Computed values

Ga2AlAs3 [P3m1], ε_biax = +1.5% in the (0001) plane / GW (G0W0 from PBE) / theoretical E_gap 1.10 eV
GdYN2 [P-6m2] / GGA-PBEsol / magnetic moment per atom 1.75 μB/atom
Ru2P [P-62m] / SevenNet-l3i5 (machine-learned potential) (remark: without LO-TO splitting) / highest Γ-point phonon frequency 452 1/cm
GeC [P3m1], ε_biax = -1.5% in the (0001) plane / GFN1-xTB (tight binding) / electron effective mass m* 0.37 mₑ
L12 Ni3Ga / GGA-PBEsol / bulk elastic modulus 206 GPa
Li2TaNbO6 [Amm2], ε_biax = +4.5% in the (100) plane / GGA-PBE / theoretical direct band gap 3.510 eV
ZnSnO3 [R32], started as R3 / SevenNet-l3i5 (machine-learned potential) / energy difference ΔE with respect to the R32 phase 0.000 meV atom⁻¹
Y3NbO7 [Cmmm] / r²SCAN / unit cell dimension a 7.360 Å / cell parameter along the b axis 10.54 Å / c lattice constant 3.810 Å / theoretical density 5.301 g/cm³ / nearest-neighbor distance averaged over all atoms 2.091 Å / minimum first-shell distance around Nb 1.905 Å
Ni3Cu3Sn2 [R3m], P = 1.5 GPa / WC / average volume per atom 13.2 Å³ per atom
HFeSe2 [Pnnm], ε_biax = +4.5% in the (100) plane / LDA / mean density of states in a window of roughly ±0.2 eV centred on EF 0.544 states/eV per atom / spin polarisation near the Fermi level 14.13 % / maximum spin magnetic moment on a single atom 0.760 μB / energy difference ΔE with respect to the unstrained lattice 28.86 meV atom⁻¹ / mean biaxial stress (tension positive) 7.425 GPa
HfVO4 [P-4m2] / LDA+U / maximum spin magnetic moment on a single atom 1.052 μB
Sr2ZrSnO6 [P4/mmm], on the lattice of Ba2ZrSnO6 / GGA-PBEsol / theoretical direct band gap 3.490 eV